Computed values

vanadium palladium nickel germanide (VPd2NiGe2) [No. 11], (001) slab, 21.6 Å slab | DFT-PBEsol | mean density of states in a window of roughly ±0.2 eV centred on EF: 0.623 states/eV per atom | spin polarization near the Fermi level: 14.30 % | maximum local spin moment: 1.722 μB